Calculated properties

compound  space group  case  theory  result
SSeW  -  nanosheet  r2SCAN  unit cell dimension a 3.248 Å; thickness t measured between outermost atomic centres 3.223 Å
O₆Sr₂TiZr  I4/m  Ta_Zr defect, sublattice concentration 1/4  PBEsol  unit cell dimension a 5.609 Å; c-axis length 8.060 Å; avg. dopant–NN distance (6 neighbors) 1.996 Å; ΔV_atom/V_atom -0.615 %
GeSi  P2₁/m  S_Ge defect (next to 3 Ge and 1 Si), +2% biaxial strain in the (001) plane (cubic {110}), 1 in 16 substituted  PBEsol  unit cell dimension a 5.644 Å; cell length b 4.002 Å; c-axis length 7.755 Å; avg. dopant–NN distance (4 neighbors) 2.528 Å; ΔV_atom/V_atom -0.228 %
Al₁₂Nb₃Ta  Pmmm  vanadium substituting for niobium (site 2 of 2), sublattice concentration 1/6  PBE  unit cell dimension a 3.842 Å; cell length b 7.687 Å; c-axis length 8.581 Å; avg. dopant–NN distance (12 neighbors) 2.797 Å; ΔV_atom/V_atom -0.904 %
TiN (titanium mononitride)  I4/mmm  C_N defect, 25% C-doped, under -0.75% (001) epitaxial strain  PBEsol  unit cell dimension a 2.951 Å; c-axis length 4.258 Å; avg. dopant–NN distance (6 neighbors) 2.084 Å; ΔV_atom/V_atom 0.911 %
CMoTi  P3m1  S_C defect, sublattice concentration 1/9  PBE  unit cell dimension a 3.058 Å; c-axis length 4.825 Å; avg. dopant–NN distance (6 neighbors) 2.280 Å; ΔV_atom/V_atom 2.947 %
Mn₃PdTe₄  C2/m  Ni_Mn defect (next to 2 Mn and 6 Te), sublattice concentration 1/12  PBE  unit cell dimension a 13.95 Å; cell length b 4.151 Å; c-axis length 7.215 Å; avg. dopant–NN distance (8 neighbors) 2.806 Å; ΔV_atom/V_atom -1.413 %
Cu₂Pt  P3̄m1  Au_Pt defect, sublattice concentration 1/9  PBE  unit cell dimension a 2.708 Å; c-axis length 6.398 Å; avg. dopant–NN distance (12 neighbors) 2.719 Å; ΔV_atom/V_atom 0.752 %